With PBEsol ΔSCF on r²SCAN+rVV10 geometries, we obtain for a surface Zr atom (bonded to 6 O, and to Cl of the adsorbate; 1.6 Å below the adsorbate-free surface's top heavy atom; one of 2 alike) beside reacted Si(nPr)Cl3 (split into C3H7Cl2Si (on O and Zr) and Cl (on Zr)) on hydroxylated monoclinic ZrO2(-111), with 4.5 bridging OH per nm² (coverage 0.75 per nm²) (remark: its lab check passed, but had no case like this; its calibration, in a metal, may not carry over; other products may be lower; less sure for a transition metal in a compound) a core-level Zr 3d5/2 binding energy (from the vacuum level of the adsorbate-free surface, calibrated to one measured line) of 185.87 eV.